Calculated properties

Within HSE06 hybrid DFT, a fluorine-on-oxygen substitution next to a silicon-on-hafnium substitution in HZO (space group Pc) (polar orthorhombic phase, Hf and Zr in alternate (001) planes, charge 0, spin 1/2, on the O site with 2 Hf and 1 Zr at a mean 2.11 Å, about C1 symmetry, nucleus: O with 1 Si at 1.72 Å, 2 Zr at 2.28 to 2.30 Å and 1 Hf at 2.34 Å, 1.72 Å from the atom with the most spin) (remark: this charge is never the stable one) is found to have an isotropic part of the ¹⁷O hyperfine tensor of -59.2 MHz, an anisotropic ¹⁷O hyperfine coupling constant b (A∥ = a + 2b) of -7.94 MHz, an oxygen-17 quadrupole coupling constant (QCC) of -2.95 MHz, an asymmetry parameter η of 0.64, a Voronoi spin population of the atom of 0.053 electrons and a s-projected spin magnetization within the atom's PAW sphere of 0.007 electrons.
Ti on Hf's site in HfSiO4 (space group I41/amd) (charge -2, spin 1, about Cs symmetry, nucleus: O with 1 Si at 1.60 Å, 1 Hf at 2.12 Å and 1 Ti at 2.12 Å, 2.12 Å from the atom with the most spin) was studied in PBEsol on HSE06 geometries, where its isotropic part of the ¹⁷O hyperfine tensor equals 6.32 MHz, its anisotropic ¹⁷O hyperfine coupling constant b (A∥ = a + 2b) equals -0.03 MHz, its oxygen-17 quadrupole coupling constant (QCC) equals -2.38 MHz and its Voronoi spin population of the atom equals 0.044 electrons.
A hafnium-on-zirconium substitution next to a nitrogen-on-oxygen substitution in monoclinic zirconia (space group P2_1/c) (charge 0, spin 1/2, on the O site with 3 Zr at a mean 2.09 Å, about C1 symmetry, nucleus: O with 1 Hf at 2.04 Å and 2 Zr at 2.08 to 2.16 Å, 2.82 Å from the atom with the most spin) was studied in DD-PBE0 on HSE06 geometries (remark: this charge is never the stable one), where its isotropic part of the ¹⁷O hyperfine tensor equals -8.35 MHz, its anisotropic ¹⁷O hyperfine coupling constant b (A∥ = a + 2b) equals -5.17 MHz, its oxygen-17 quadrupole coupling constant (QCC) equals -0.76 MHz and its Voronoi spin population of the atom equals 0.031 electrons.
Within DD-PBE0 on HSE06 geometries, Ge on Y's site next to N on O's site in cubic Y2O3 (space group Ia-3) (charge +1, spin 1/2, on the Y site with 6 O at a mean 2.28 Å, about C1 symmetry, nucleus: O with 4 Y at 2.22 to 2.36 Å, 3.16 Å from the atom with the most spin) is found to have an isotropic part of the ¹⁷O hyperfine tensor of -5.42 MHz, an anisotropic ¹⁷O hyperfine coupling constant b (A∥ = a + 2b) of -3.04 MHz, an oxygen-17 quadrupole coupling constant (QCC) of 0.88 MHz and a Voronoi spin population of the atom of 0.017 electrons.
Within r2SCAN on HSE06 geometries, a magnesium-on-hafnium substitution next to a scandium-on-hafnium substitution in ferroelectric orthorhombic hafnium oxide (charge 0, spin 1/2, about C1 symmetry, nucleus: O with 2 Hf at 2.12 to 2.16 Å and 1 Mg at 2.43 Å, with the most spin) (remark: a lower, rearranged state exists; the electron may be partly the host's own; in a test radical the isotropic part was over 25% off the all-electron value) is found to have an isotropic part of the ¹⁷O hyperfine tensor of -86.8 MHz and an anisotropic ¹⁷O hyperfine coupling constant b (A∥ = a + 2b) of -110 MHz.
An iron-on-gallium substitution next to an indium-on-gallium substitution in β-gallium oxide (space group C2/m) (charge +1, spin 2, on the Ga site with 6 O at a mean 2.00 Å and the Ga site with 6 O at a mean 2.00 Å, about C1 symmetry, nucleus: O with 3 Ga at 1.86 to 2.07 Å and 1 Fe at 2.10 Å, 2.1 Å from the atom with the most spin) was studied in PBEsol on HSE06 geometries (remark: the ground state is unsure), where its isotropic part of the ¹⁷O hyperfine tensor equals -12.8 MHz, its anisotropic ¹⁷O hyperfine coupling constant b (A∥ = a + 2b) equals -4.49 MHz, its oxygen-17 quadrupole coupling constant (QCC) equals -2.43 MHz and its Voronoi spin population of the atom equals 0.110 electrons.
A carbon-on-oxygen substitution next to copper in an interstitial position in α-alumina (charge 0, spin 1/2, about C1 symmetry, nucleus: O with 4 Al at 1.92 to 2.07 Å and 1 Cu at 2.05 Å, 2.05 Å from the atom with the most spin) was studied in DD-PBE0 on HSE06 geometries, where its isotropic part of the ¹⁷O hyperfine tensor equals -36.9 MHz, its anisotropic ¹⁷O hyperfine coupling constant b (A∥ = a + 2b) equals -7.33 MHz, its oxygen-17 quadrupole coupling constant (QCC) equals 1.79 MHz and its Voronoi spin population of the atom equals 0.039 electrons.
An arsenic-on-silicon substitution next to a hafnium-on-silicon substitution in low quartz (silica) (charge 0, spin 1/2, about C1 symmetry, nucleus: O with 1 Si at 1.63 Å and 1 As at 1.75 Å, 1.75 Å from the atom with the most spin) was studied in HSE06 hybrid DFT (remark: this charge is never the stable one), where its isotropic part of the ¹⁷O hyperfine tensor equals -38.8 MHz, its anisotropic ¹⁷O hyperfine coupling constant b (A∥ = a + 2b) equals -9.75 MHz, its oxygen-17 quadrupole coupling constant (QCC) equals -7.41 MHz, its asymmetry parameter η equals 0.36, its Voronoi spin population of the atom equals 0.054 electrons and its s-projected spin magnetization within the atom's PAW sphere equals 0.005 electrons.
Within r2SCAN on HSE06 geometries, F on O's site next to a vacancy of Mg in MgO (space group Fm-3m) (charge +1, spin 1, about Cs symmetry, nucleus: O with 6 Mg at 2.05 to 2.14 Å, 5.91 Å from the atom with the most spin) (remark: HSE06, which gave the structure, may spread the hole too far; in a test radical the isotropic part was over 25% off the all-electron value) is found to have an isotropic part of the ¹⁷O hyperfine tensor of -1.85 MHz and an anisotropic ¹⁷O hyperfine coupling constant b (A∥ = a + 2b) of -3.04 MHz.
Rh on Ti's site in tetragonal SrTiO3 (space group I4/mcm) (charge 0, spin 1/2, about C1 symmetry, nucleus: O with 1 Rh at 1.94 Å, 1 Ti at 2.01 Å and 2 Sr at 2.64 to 2.66 Å, 1.94 Å from the atom with the most spin) was studied in DD-PBE0 on HSE06 geometries (remark: some of the distortion may be the host's own), where its isotropic part of the ¹⁷O hyperfine tensor equals -5.49 MHz, its anisotropic ¹⁷O hyperfine coupling constant b (A∥ = a + 2b) equals -15.4 MHz, its oxygen-17 quadrupole coupling constant (QCC) equals -5.36 MHz and its Voronoi spin population of the atom equals 0.093 electrons.
Within PBEsol on HSE06 geometries, Na on Zn's site next to S on O's site in wurtzite ZnO (space group P63mc) (charge 0, spin 1/2, about C3v symmetry, nucleus: O with 4 Zn at 1.96 to 1.98 Å, 3.21 Å from the atom with the most spin, mean of 3 alike) (remark: this charge is never the stable one; not a gapped ground state in this method) is found to have an isotropic part of the ¹⁷O hyperfine tensor of -4.02 MHz, an anisotropic ¹⁷O hyperfine coupling constant b (A∥ = a + 2b) of -6.00 MHz and a Voronoi spin population of the atom of 0.039 electrons.